Task: estimate the rev-vdW-DF2 result for the reaction Ru(acac)2(CO)2(g) + 3 O2(g) → Ru(s) + 12 CO(g) + 7 H2(g) (acac: acetylacetonate) (remark: this method missed its lab check, putting depositions too far uphill).
Answer: reaction energy from total electronic energies 4.06 eV, reaction free energy ΔG(T = 200 °C, p_i = 1 bar for each gas) -8.33 eV, reaction free energy ΔG(T = 300 °C, p_i = 1 bar for each gas) -10.48 eV and reaction free energy ΔG(T = 400 °C, p_i = 1 bar for each gas) -12.63 eV

Task: estimate the r²SCAN+rVV10//rev-vdW-DF2 result for the reaction Mo(acac)3(g) + 3/4 NH3(g) → Mo(s) + 3 CH3CHO(g) + 21/8 C2H4(g) + 3/4 HCN(g) + 3 CO(g) (acac: acetylacetonate) (remark: this method missed its lab check, putting depositions too far uphill).
Answer: reaction energy from total electronic energies 10.24 eV, reaction free energy ΔG(T = 200 °C, p_i = 1 bar for each gas) 3.47 eV, reaction free energy ΔG(T = 300 °C, p_i = 1 bar for each gas) 2.21 eV and reaction free energy ΔG(T = 400 °C, p_i = 1 bar for each gas) 0.97 eV